First-principles data

Crystal & Symmetry & Method & ΔE_f [eV atom⁻¹] \\
\hline
CeZnPO & R-3m, No. 166 & DFT (r2SCAN) & -2.0 \\